DFT results

compound; system; theory; remark; result
Q³ α-cristobalite SiO2(101) surface (4.9 SiOH nm⁻²); "band of the twist of CH2 bonded to C and Ru (mixed with the rock of CH2 bonded to C and Ru; 2 modes per cell) at the reacting site after the step O-H* + Ru(EtCp)(dmpd) → O-Ru(dmpd)* + EtCpH (dmpd = 2,4-dimethylpentadienyl), slab model with a cell area of 1.6 nm²"; r2SCAN+rVV10; "not checked against measurements; the product may have lower forms"; infrared intensity (per cell, field normal to the surface) 2.0 km/mol
bare InP(110) surface with no adsorbates; "band of the rock of CH3 bonded to Si (mixed with the antisymmetric Si-C stretch of CH3 bonded to Si; the 3rd highest in wavenumber of 4 such; 2 modes per cell) at the reacting site after the step SiMe3(NMe2) → SiMe3* + NMe2*, slab model with a cell area of 1.5 nm²"; PBEsol; "not checked against measurements; the product may have lower forms; rough, from few k-points"; infrared intensity (per cell, summed over both in-plane directions) 34 km/mol
adsorbate-free Ru(0001); "band of the C-H stretch of CH3 bonded to N (the lower in wavenumber of 2 such; 2 modes per cell) at the reacting site before the step NMe2* → NMe* + CH3* (earlier: NMe2 is adsorbed alone), slab model with a cell area of 1.0 nm²"; r2SCAN+rVV10; not checked against measurements; infrared intensity (per cell, field normal to the surface) 18 km/mol
p(2×2) asymmetric-dimer phase of bare Si(100); "band of the Hf-N stretch of N bonded to two C and Hf (mixed with the symmetric Hf-C stretch of CH bonded to two C and Hf; the lower in wavenumber of 2 such; one mode per cell) at the reacting site after the step HfCp(NMe2)3 → Hf(C5H5)(NMe2)2* + NMe2*, slab model with a cell area of 1.2 nm²"; rev-vdW-DF2; "not checked against measurements; the product may have lower forms"; infrared intensity (per cell, field normal to the surface) 0.7 km/mol
a-InGaZnO4 surface at a coverage of 6.9 OH/nm²; band of the antisymmetric C-H stretch of CH3 bonded to Si (4 modes per cell) at the reacting site before the step O-H* + O-SiMe2(NMe2)* → (O)2SiMe2* + HNMe2 (earlier: SiMe2(NMe2)2 binds at O-H and loses NMe2 as HNMe2), slab model with a cell area of 1.2 nm²; PBEsol; "not checked against measurements; one small patch, and a learned potential made the glass; rough, from few k-points"; infrared intensity (per cell, summed over both in-plane directions) 42 km/mol
adsorbate-free Ir(111); "band of the skeletal bend at C bonded to Co, Ir and O (mixed with the Ir-C stretch of C bonded to Co, Ir and O; skeletal bend at Co bonded to six C and three Ir; the highest in wavenumber of 3 such; one mode per cell) at the reacting site after the step CoCp(CO)2 → Co(C5H5)(CO)* + CO*, slab model with a cell area of 1.0 nm²"; r2SCAN+rVV10; "not checked against measurements; the product may have lower forms"; infrared intensity (per cell, field normal to the surface) 9.5 km/mol
hydroxylated monoclinic HfO2(-111), with 2.3 terminal OH and 2.3 bridging OH per nm²; "band of the antisymmetric Si-Cl stretch of Cl bonded to Hf and Si (mixed with the antisymmetric Hf-O stretch of O bonded to three Hf and Si; antisymmetric Hf-O stretch of OH bonded to two Hf; one mode per cell) at the reacting site after the step O-H* + SiCl4 → O-SiCl3* + HCl, 1.3 nm² cell"; rev-vdW-DF2; "not checked against measurements; the product may have lower forms; less sure, as it couples to atoms that were held"; infrared intensity (per cell, field normal to the surface) 0.1 km/mol
Mo(110)-(2×1)-O with O in threefold hollows at half-monolayer coverage; band of the symmetric N-C stretch of CH3 bonded to N (one mode per cell) at the reacting site after the step SiMe3(NMe2) → SiMe3* + NMe2*, slab model with a cell area of 1.1 nm²; rev-vdW-DF2; "not checked against measurements; the product may have lower forms"; infrared intensity (per cell, field normal to the surface) 11 km/mol
otherwise H-covered 4H-SiC(000-1) with bilayer steps; "band of the bend of CH bonded to three Si (2 modes per cell) at the reacting site after the step SiH4(g) → SiH3* + H* (at an atom of a step's edge and the lower terrace's nearest (bare Si and bare C); with very narrow terraces), slab model with a cell area of 2.6 nm²"; r2SCAN+rVV10; "not checked against measurements; the product may have lower forms"; infrared intensity (per cell, field normal to the surface) 0.7 km/mol
hydroxylated α-Al2O3(0001) with a bridging OH density of 15.3 nm⁻²; band of the O-H stretch of hydrogen-bonded OH bonded to two Al (one mode per cell) at the reacting site before the step O-H* + Si(nPr)Cl3 → O-Si(nPr)Cl2* + HCl, slab model with a cell area of 1.4 nm²; PBEsol; "not checked against measurements; rough, from few k-points"; infrared intensity (per cell, summed over both in-plane directions) 700 km/mol
(111) face of germanium with one hydrogen atom chemisorbed on each outermost atom; "band of the antisymmetric Hf-N stretch of N bonded to two C and Hf (mixed with the rock of CH3 bonded to N; symmetric N-C stretch of CH3 bonded to N; 2 modes per cell) at the reacting site after the step Ge-H* + Hf(NMe2)4 → Ge-Hf(NMe2)3* + HNMe2, slab model with a cell area of 1.2 nm²"; PBEsol; "not checked against measurements; the product may have lower forms"; infrared intensity (per cell, field normal to the surface) 0.0 km/mol
β-Si3N4(0001) functionalized with NH2 at 6.0/nm² and NH at 6.0/nm²; "band of the scissor of NH2 bonded to Si (mixed with the scissor of NH2 bonded to Hf; scissor of NH2 bonded to Hf and Si; 4 modes per cell) at the reacting site after the step N-HfCl(NH2)2* + NH3 → N-Hf(NH2)3* + HCl (earlier: HfCl4 binds at N-H and loses Cl as HCl, then NH3 replaces the grafted group's Cl with NH2, releasing HCl (twice)), slab model with a cell area of 1.5 nm²"; r2SCAN+rVV10; "not checked against measurements; the product may have lower forms"; infrared intensity (per cell, field normal to the surface) 100 km/mol
zinc-blende ZnS(110) with 1 ML of H2S (one per surface Zn), one-third dissociated into SH and H; "band of the torsion of SH bonded to Zn (mixed with the torsion of SH2 bonded to Zn; one mode per cell) at the reacting site before the step S-H* + MoO2Cl2 → S-MoO2Cl* + HCl, slab model with a cell area of 1.2 nm²"; PBEsol; "not checked against measurements; less sure, as it couples to atoms that were held"; infrared intensity (per cell, field normal to the surface) 0.3 km/mol